{"formula": "clean (111) surface of germanium in its 2×2 adatom reconstruction", "case": "neutral S atom on Ge's site, 1.66 nm² cell", "xc": "RPBE//r²SCAN+rVV10", "remark": "r2SCAN+rVV10 missed its lab check; includes a rearrangement of the surface", "ΔE_seg(6→1, adatom-capped site), negative = favourable [eV]": -1.49, "subsurface segregation energy from layer 6 to layer 2, negative if favored [eV]": -1.63}